First-principles data

Formula; System; Theory; Remark; Result
monolayer boron phosphide on a polar monolayer of α-In2Se3-type Ga2S3; 2×2 on √3×√3 cells, rotated by 30°, the polar layer strained to fit, the polar layer's dipole away from boron phosphide, which lies on its sixfold side; HSE06 on r2SCAN+rVV10 geometries; not checked against measurements; calculated VBM–CBM gap 0.5 eV
wurtzite Al0.75Sc0.25N with Ca on 8.33% of the cation sites and Hf on 8.33% of the cation sites; stress-free, one quasi-random Al28Sc12Hf4Ca4N48 cell, lowest unconstrained path found for polarization reversal in 48 formula units; HSE06 on r2SCAN+rVV10 geometries; -; calculated VBM–CBM gap (at the transition state) 3.4 eV
planar-constrained hexagonal h-AlN with 25% of the cations replaced by Zn and 25% by Ge; stress-free, Al₂₄Zn₁₂Ge₁₂N₄₈ SQS supercell, one configuration; DFT-r2SCAN; the same calculation in HSE06 missed its lab check; calculated VBM–CBM gap (counting any defect levels) 1.0 eV
planar-constrained hexagonal h-GaN with 25% of the cations replaced by Zn and 25% by Ge; stress-free, Ga₂₄Zn₁₂Ge₁₂N₄₈ SQS supercell, one configuration; DFT-r2SCAN; the same calculation in HSE06 missed its lab check; calculated VBM–CBM gap (counting any defect levels) 0.8 eV
polar orthorhombic (Pca21) HfO2 with Sc on 12.5% of the cation sites and compensating vacancies on 3.12% of the O sites; (111) film at -2% biaxial strain, one quasi-random Hf28Sc4O62 cell, lowest unconstrained path found for polarization reversal in 32 formula units; HSE06 on r2SCAN+rVV10 geometries; -; calculated VBM–CBM gap (at the transition state) 5.8 eV
GaN in the NaCl (B1) structure containing 8.33% iron on the metal sites; stress-free, Ga₄₄Fe₄N₄₈ SQS supercell, one configuration; r2SCAN+rVV10; "the same calculation in HSE06 missed its lab check; an electronic state is unsure"; calculated VBM–CBM gap (counting any defect levels) 0.6 eV
centrosymmetric orthorhombic (Pbcn) HfO₂ with Nd dopants on 6.25% of the metal sites and dopant-compensating vacancies on 1.56% of the O sites; in-plane lattice fixed to the polar phase's (111) plane at +2% biaxial strain, most stable orientation of this phase, one Hf₃₀Nd₂O₆₃ special quasirandom structure; HSE06 on r2SCAN+rVV10 geometries; "not checked against measurements; 4f levels left out"; calculated VBM–CBM gap (counting any defect levels) 5.0 eV
Pca2₁ HfO₂ with 6.25% In on cation sites, compensated by vacancies on 1.56% of O sites; in-plane lattice fixed to the polar phase's (001) plane at +2% biaxial strain, most stable orientation of this phase, one Hf₃₀In₂O₆₃ special quasirandom structure; DFT (LDA); not checked against measurements; calculated VBM–CBM gap (counting any defect levels) 3.5 eV
AbA BcB-stacked Janus bilayer WSSe (S-W-Se/Se-W-S); biaxial strain of +2%, stacking sequence read from the bottom up, capital letters denote anions; rev-vdW-DF2 with spin-orbit coupling; not checked against measurements; calculated VBM–CBM gap 1.1 eV
zinc blende AlN with Ca on 25% of the cation sites and Sn on 25% of the cation sites; stress-free, one quasi-random Al24Ca12Sn12N48 cell; r2SCAN+rVV10; the same calculation in HSE06 missed its lab check; calculated VBM–CBM gap (counting any defect levels) 0.8 eV
wurtzite AlN with Sr on 25% of the cation sites and Ge on 25% of the cation sites; stress-free, one quasi-random Al24Sr12Ge12N48 cell; DFT-HSE06; this method missed its lab check; calculated VBM–CBM gap (counting any defect levels) 2.0 eV
GaN (wurtzite), Zn content 37.5% and W content 12.5% of cation sites; 0 GPa, one Ga₂₄Zn₁₈W₆N₄₈ quasirandom supercell, lowest of the unconstrained ferroelectric switching paths found, 48 formula units; HSE06 on r2SCAN+rVV10 geometries; a structure has almost no gap, so the k-mesh may be too coarse; calculated VBM–CBM gap (at the transition state) 0.8 eV
GaN (wurtzite), Mg content 25% and Ge content 25% of cation sites; stress-free, Ga₂₄Mg₁₂Ge₁₂N₄₈ SQS supercell, one configuration; HSE06 on r2SCAN+rVV10 geometries; this method missed its lab check; calculated VBM–CBM gap (counting any defect levels) 2.5 eV
planar-constrained hexagonal h-AlN with 8.33% of the cations replaced by Ga and 8.33% by Lu; stress-free, Al₄₀Ga₄Lu₄N₄₈ SQS supercell, one configuration; DFT (LDA); the same calculation in HSE06 missed its lab check; calculated VBM–CBM gap (counting any defect levels) 2.9 eV
polar orthorhombic (Pca21) ZrO2 with Ca on 6.25% of the cation sites and compensating vacancies on 3.12% of the O sites; clamped to the polar phase's (111) plane at 0% biaxial strain, in its own lowest orientation, one quasi-random Zr30Ca2O62 cell; r2SCAN+rVV10; "not checked against measurements; the best-oriented polar phase is strongly distorted"; calculated VBM–CBM gap (counting any defect levels) 4.2 eV
polar o-Hf₀.₇₅Zr₀.₂₅O₂ with 6.25% of the cations replaced by Si; zero stress, single Hf₂₃Zr₇Si₂O₆₄ SQS, homogeneous polarization switching via the tetragonal phase; HSE06 on r2SCAN+rVV10 geometries; the tetragonal structure is distorted; calculated VBM–CBM gap (at the transition state) 6.0 eV
Pca2₁ Hf₀.₅Zr₀.₅O₂ with 3.12% Sr on cation sites, compensated by vacancies on 1.56% of O sites; (001)-oriented film at -2% biaxial strain, single Zr₁₆Hf₁₅SrO₆₃ special quasirandom structure; HSE06 on r2SCAN+rVV10 geometries; not checked against measurements; calculated VBM–CBM gap (counting any defect levels) 5.3 eV
Ca/Ta co-doped tetragonal HfO₂ (P42/nmc) with 3.12% Ca and 6.25% Ta on the cation sites; stress-free, Hf₂₉Ta₂CaO₆₄ SQS supercell, one configuration; DFT-r2SCAN; "not checked against measurements; the tetragonal cell is distorted, and is tetragonal only on average"; calculated VBM–CBM gap (counting any defect levels) 4.3 eV
sphalerite-type AlN with P on 2.08% of the anion positions; Al₄₈PN₄₇ cell at its equilibrium lattice parameters; HSE06 on r2SCAN+rVV10 geometries; this method missed its lab check; calculated VBM–CBM gap (counting any defect levels) 3.5 eV
Hf₀.₅Zr₀.₅O₂:(Sc,Cl) in the polar Pca2₁ phase, 6.25% cation-site Sc and 3.12% anion-site Cl; 0 GPa, one Hf₁₅Zr₁₅Sc₂O₆₂Cl₂ quasirandom supercell, lowest of the unconstrained ferroelectric switching paths found, 32 formula units; HSE06 on r2SCAN+rVV10 geometries; -; calculated VBM–CBM gap (at the transition state) 5.4 eV
rock-salt MgO:B,Li with 1 B_Mg and 1 Li_Mg in 16 formula units; stress-free Cm structure, most stable atomic arrangement found; DFT (LDA); not checked against measurements; calculated VBM–CBM gap 4.5 eV
monoclinic (P21/c) HfO2 with Eu on 18.8% of the cation sites and compensating vacancies on 4.69% of the O sites; stress-free, one quasi-random Hf26Eu6O61 cell; DFT-r2SCAN; "not checked against measurements; 4f levels left out"; calculated VBM–CBM gap (counting any defect levels) 4.3 eV
a bilayer of GaSe-type GaInSe2 (Se-Ga-In-Se from the bottom) in AbbA BaaB stacking; sites lettered from the bottom, anions in capitals; HSE06 on r2SCAN+rVV10 geometries; not checked against measurements; calculated VBM–CBM gap 1.9 eV
cubic zinc-blende BeO with 25% of the cations substituted by Mg; stress-free, Be₃₆Mg₁₂O₄₈ SQS supercell, one configuration; HSE06 on r2SCAN+rVV10 geometries; this method missed its lab check; calculated VBM–CBM gap (counting any defect levels) 7.4 eV